When w-ZnS:Cd with Cd at 41.7% of cation sites (σ = 0, single SQS configuration, Zn28Cd20S48) is calculated with r²SCAN+rVV10 (remark: not checked against measurements), the ε⊥(0) relative to c at fixed strain is 8.53, the clamped static relative permittivity along the c axis is 9.03, the optical dielectric constant normal to the c-axis is 5.45 and the εzz^∞ (z ∥ c) is 5.56. We ran PBEsol on Sr-Ge co-doped wurtzite AlN with 25% Sr and 25% Ge on the cation sites (σ = 0, single SQS configuration, Al24Sr12Ge12N48) and found that its ε⊥(0) relative to c at fixed strain is 11.70 and its clamped static relative permittivity along the c axis is 13.67. When Zn-W co-doped wurtzite GaN with 37.5% Zn and 12.5% W on the cation sites (σ = 0, single SQS configuration, Ga24Zn18W6N48) is calculated with HSE06 (remark: not checked against measurements), the ε⊥(0) relative to c at fixed strain is 12.56 and the clamped static relative permittivity along the c axis is 16.36. When Be-Ge co-doped wurtzite GaN with 12.5% Be and 12.5% Ge on the cation sites (σ = 0, single SQS configuration, Ga36Be6Ge6N48) is calculated with LDA (remark: not checked against measurements), the ε⊥(0) relative to c at fixed strain is 10.05 and the clamped static relative permittivity along the c axis is 11.22.